GGA-PBEsol run on bare α-Al2O3(0001), band of the umbrella of CH3 bonded to Si (3 modes per cell) at the reacting site after the step SiMe3Cl → SiMe3* + Cl*, 1.4 nm² cell (remark: not checked against measurements; other bonds also changed, which the equation doesn't show; the product may have lower forms; rough, from few k-points) finished: IR intensity per cell summed over both in-plane directions = 73 km/mol
rev-vdW-DF2//r2SCAN+rVV10 run on clean (100) surface of CoO, reaction Co(Me2amd)2* + 2 H* (on O) → Co vacancy holding 2 H + Co(Me2amd)2(g) (Me2amd = N,N'-dimethylacetamidinate) at a top Co atom (originally bonded to 5 O), 1.42 nm^2 surface supercell (remark: not checked against measurements; a structure isn't fully relaxed; another spin state is close in energy; crowded by its periodic images; includes a rearrangement of the surface; its electronic state is in doubt) finished: ΔE_des of the etch product = 2.93 eV